First-principles data

compound	case	method	remark	result
a-HfO<sub>2</sub> slab with 6.7 surface OH per nm²	reaction [C4H9S]* + LaCp3 → C5H5* + [C4H9S]La(C5H5)2 (LaCp3 = tris(cyclopentadienyl)lanthanum) at a full inhibitor layer of butanethiol (bound by BuSH + OH* → C4H9S* + H2O; 3.3 per nm²), less one molecule per cell,, 1.19 nm² supercell, gas pressure 10 Pa	transition-state theory on r2SCAN+rVV10	not checked against measurements; no saddle was found; one patch of a glass that a learned potential made; the products lie above the transition state; with estimated vibrations	log10 of the net rate per site in s⁻¹, ignoring competing reactions (150 °C) -20.6; log10 of the net rate per site in s⁻¹, ignoring competing reactions (250 °C) -13.7; log10 of the net rate per site in s⁻¹, ignoring competing reactions (350 °C) -10.6
clean Ru(0001)	reaction HfCp2Me2 → C12H15Hf* + H* (by C-H scission; HfCp2Me2 = bis(cyclopentadienyl)dimethylhafnium) at a full inhibitor layer of acetic acid (bound by AcOH → C2H3O2* + ½ H2; 7.6 per nm²), less one molecule per cell,, 1.57 nm² supercell, gas pressure 10 Pa	transition-state theory on r2SCAN+rVV10	not checked against measurements; a higher saddle may lie on the way; a product has no bond to the surface, and might desorb; from a constrained structure, not a true saddle; includes a rearrangement of the surface; other bonds change too; the inhibitors move aside, over an unknown barrier; with estimated vibrations	log10 of the net rate per site in s⁻¹, ignoring competing reactions (150 °C) -27.0; log10 of the net rate per site in s⁻¹, ignoring competing reactions (250 °C) -22.5; log10 of the net rate per site in s⁻¹, ignoring competing reactions (350 °C) -19.4
clean Ta(110)	reaction HfCl4 → HfCl3* + Cl* at a full inhibitor layer of aniline (bound by aniline → C6H6N* + ½ H2; 2.4 per nm²), 1.23 nm² supercell, gas pressure 10 Pa	transition-state theory on optB88-vdW//r2SCAN+rVV10	not checked against measurements; an unconfirmed saddle; the product can fall back, so it assumes a further step that takes 1 s; with estimated vibrations	log10 of the net rate per site in s⁻¹, ignoring competing reactions (150 °C) -6.2; log10 of the net rate per site in s⁻¹, ignoring competing reactions (250 °C) -7.5; log10 of the net rate per site in s⁻¹, ignoring competing reactions (350 °C) -8.4
clean Cu(100)	reaction Hf(NMe2)4 → Hf(NMe2)3* + NMe2* (Hf(NMe2)4 = tetrakis(dimethylamido)hafnium) at a full inhibitor layer of butanethiol (bound by BuSH → C4H9S* + ½ H2; 5.9 per nm²), 1.01 nm² supercell, gas pressure 10 Pa	transition-state theory on optB88-vdW//r2SCAN+rVV10	not checked against measurements; a surface atom is drawn up, over an unknown barrier; from a constrained structure, not a true saddle; its electronic state is in doubt; the final products' energy is unknown; with estimated vibrations	log10 of the net rate per site in s⁻¹, ignoring competing reactions (150 °C) -38.8; log10 of the net rate per site in s⁻¹, ignoring competing reactions (250 °C) -32.4; log10 of the net rate per site in s⁻¹, ignoring competing reactions (350 °C) -28.1
a-SiO<sub>2</sub> slab with 4.1 surface OH per nm²	reaction O-H* + Ir(MeCp)(chd) → O-Ir(MeCp)(chd·H)* (Ir(MeCp)(chd) = (1,3-cyclohexadiene)(methylcyclopentadienyl)iridium) at a full inhibitor layer of (dimethylamino)trimethylsilane (bound by SiMe3(NMe2) + H* → SiC3H9* + C2H7N; 2.8 per nm²), less one molecule per cell,, 1.45 nm² supercell, gas pressure 10 Pa	transition-state theory on ωB97M-V//r2SCAN+rVV10	not checked against measurements; one patch of a glass that a learned potential made; the product can fall back, so it assumes a further step that takes 1 s; the slab has a lower form; with estimated vibrations	log10 of the net rate per site in s⁻¹, ignoring competing reactions (150 °C) -20.5; log10 of the net rate per site in s⁻¹, ignoring competing reactions (250 °C) -19.5; log10 of the net rate per site in s⁻¹, ignoring competing reactions (350 °C) -18.8
clean Mo(110)	reaction C2H5S* → C2H5* + S* at a full inhibitor layer of ethanethiol (bound by EtSH → C2H5S* + ½ H2; 5.9 per nm²), 1.54 nm² periodic slab model	transition-state theory on r2SCAN+rVV10	this method missed its lab check on layers' densities and losses; the loss may only thin the layer; the product can fall back, so it assumes a further step that takes 1 s; the products may lie far above their lowest places; with estimated vibrations	log10 of the net rate per site in s⁻¹, ignoring competing reactions (150 °C) -0.8; log10 of the net rate per site in s⁻¹, ignoring competing reactions (250 °C) -0.7; log10 of the net rate per site in s⁻¹, ignoring competing reactions (350 °C) -0.6; log10 of the net rate per site in s⁻¹, ignoring competing reactions (450 °C) -0.6
clean W(110)	reaction [C4H9S]* + HfCl4 → Cl* + [C4H9S]HfCl3* at a full inhibitor layer of butanethiol (bound by BuSH → C4H9S* + ½ H2; 6.1 per nm²), less one molecule per cell,, 1.48 nm² supercell, gas pressure 10 Pa	transition-state theory on optB88-vdW//r2SCAN+rVV10	not checked against measurements; from a constrained structure, not a true saddle; the product can fall back, so it assumes a further step that takes 1 s; the reference layer relaxed to a lower form; the top may be a constrained point on the way into the layer; with estimated vibrations	log10 of the net rate per site in s⁻¹, ignoring competing reactions (150 °C) -3.4; log10 of the net rate per site in s⁻¹, ignoring competing reactions (250 °C) -5.4; log10 of the net rate per site in s⁻¹, ignoring competing reactions (350 °C) -6.8
(111) face of TiN with a complete NH adlayer in the bulk-continuation nitrogen sites	reaction N-H* + HfCp(NMe2)3 → N-Hf(NMe2)3* + CpH (HfCp(NMe2)3 = (cyclopentadienyl)tris(dimethylamido)hafnium), 0.93 nm² supercell, gas pressure 10 Pa	transition-state theory on rev-vdW-DF2//r2SCAN+rVV10	this method missed its lab check on sticking probabilities; crowded by its periodic images; with estimated vibrations	log10 of the net rate per site in s⁻¹, ignoring competing reactions (150 °C) -23.0; log10 of the net rate per site in s⁻¹, ignoring competing reactions (250 °C) -19.6; log10 of the net rate per site in s⁻¹, ignoring competing reactions (350 °C) -17.4; log10 of the net rate per site in s⁻¹, ignoring competing reactions (450 °C) -15.7
amorphous Al2O3 with 7.2 OH per nm²	reaction MoCl5 → MoCl4* + Cl* at a full inhibitor layer of FC6H4NH2 (bound by FC6H4NH2 + OH* → C6H5NF* + H2O; 3.6 per nm²), less one molecule per cell,, 1.11 nm² cell, gas at 10 Pa	transition-state theory on rev-vdW-DF2//r2SCAN+rVV10	not checked against measurements; an unconfirmed saddle; in the adsorbed product the ligand only bridges to the surface; one patch of a glass that a learned potential made; the product can fall back, so it assumes a further step that takes 1 s; the slab has a lower form; with estimated vibrations	log10 of the net rate per site in s⁻¹, ignoring competing reactions (250 °C) -5.2; log10 of the net rate per site in s⁻¹, ignoring competing reactions (400 °C) -7.1; log10 of the net rate per site in s⁻¹, ignoring competing reactions (550 °C) -8.3